Calculated properties

Formula	System	Theory	Remark	Result
near-interfacial V_Si center in a Si₄O₅N₂-on-Si(001) stack	8.9 Å past interface 2 into silicon, position bonded to 4 Si, electron chemical potential at the Si VBM, atomic chemical potential from Si	DFT-r2SCAN	one site in one model; not checked against measurements	formation energy (q = +2) 4.28 eV
Mo(NH₂)(HF)F/β-Mo₂N(001) (mixed Mo/N termination)	-	r2SCAN+rVV10//rev-vdW-DF2	the same calculation in rev-vdW-DF2 missed its lab check	E_f (vs. Mo(s), HF(g), NH₃(g), H₂(g)) -2.48 eV
low-density amorphous InGaZnO₄ (mass density 5.24 g/cm³) containing an F_i defect	site occupied as fluoride at defect charge -1, F shared by two Zn cations 2.00 and 2.03 Å away, electron chemical potential at the CBM, ½F₂ reference state	DD-PBE0	a learned potential made the glass; not checked against measurements; one site in one model	defect formation energy, q = -1 -3.93 eV
Ni(cyclo[C(CHCH3)CHCHCHCH])(EtCp) adsorbed on Si-terminated NiSi2(111)	-	optB88-vdW//rev-vdW-DF2	the same calculation in rev-vdW-DF2 missed its lab check	formation energy referenced to solid Ni and gas-phase CH₄ and H₂ 13.36 eV
substitutional Cl at the O site in a-InGaZnO with In:Ga:Zn = 10:1:1	n-type limit (EF at the CBM), chemical potentials set by ½Cl₂ and ½O₂, original first shell of the O site: Ga at 1.84 Å, In at 2.04 and 2.14 Å	HSE06 (relaxed in HSE06)	a learned potential made the glass; not checked against measurements; one site in one model; includes a lasting rearrangement of the glass	defect formation energy, q = +1 1.41 eV
CCCC adsorbed on Si-terminated IrSi(011) (axes b < a < c)	-	RPBE//rev-vdW-DF2	the same calculation in rev-vdW-DF2 missed its lab check	reaction energy of formation from gaseous CH₄ and gaseous H₂ 9.24 eV
BN on Mo(110)	-	optB88-vdW//rev-vdW-DF2	the same calculation in rev-vdW-DF2 missed its lab check	formation energy relative to BH₃(g), NH₃(g) and H₂(g) -2.34 eV
SiIN(C(CH3)(NCH3))(CH3) adsorbed on Ru/Si-terminated CsCl-type RuSi(110)	-	optB88-vdW//rev-vdW-DF2	the same calculation in rev-vdW-DF2 missed its lab check	formation energy with gas-phase CH₄, NH₃, SiH₄, HI and H₂ molecules as reference 1.06 eV